{"formula": "Cs2PdBi2", "sg": "Cmcm", "case": "(010) surface, 7.6 Å film", "xc": "HSE", "electron affinity χ [eV]": 1.65}
{"formula": "cubic Co3Al intermetallic", "sg": "Fm-3m", "case": "(110) facet, t_film = 4.0 Å", "xc": "PBEsol+SOC", "work function φ [eV]": 4.81}
{"formula": "rhombohedral vanadium tin selenide (VSn2Se6)", "sg": "R-3", "xc": "r²SCAN", "remark": "not the ground state; doubtful", "density of states within about 0.2 eV of the Fermi energy [states/eV per atom]": 0.434}
{"formula": "monoclinic AgBS2 (001)", "sg": "C2/c", "case": "t_film = 11.6 Å", "xc": "LAK", "remark": "doubtful: it includes the strain energy of another functional's geometry", "surface energy σ [J/m2]": 0.32}